Calculations on AuPd3Cr in C2/c with HSE06 (remark: not the ground state) yield a density of states within about 0.2 eV of the Fermi level of 0.322 states/eV per atom, a spin polarisation near the Fermi level of 11.16 % and a largest spin moment on one atom of 3.660 μB.
Calculations on ZnMnSc6N2 in R32 with PBEsol+SOC yield a density of states within about 0.4 eV of the Fermi level of 0.885 states/eV per atom, a largest spin moment on one atom of 3.287 μB, a largest orbital moment on one atom, in size of 0.022 μB and an energy of mixing from Sc3ZnN and Sc3MnN in the R-3c structure of 13.15 meV/atom.
With r2SCAN, we obtain for AgLiF2 in P4/mmm a volume of 13 Å³ per atom.
With HISS, we obtain for a (10-10)-oriented film of Al3Co2RhHf3 (~12 Å thick, indexed on the ordered crystal's axes, outermost Hf replaced by Nb) a work function of 4.3 eV.